At the HSE06 (relaxed in HSE06) level, substitutional F at the O site in a-InGaZnO with In:Ga:Zn = 1:1:4 (mean over sites) (remark: a learned potential made the glass; not checked against measurements; a lower hop is often missed; one hop doesn't show how mobile it is) shows a lowest barrier to a single site-to-site hop of F, q = +1 of 1.49 eV.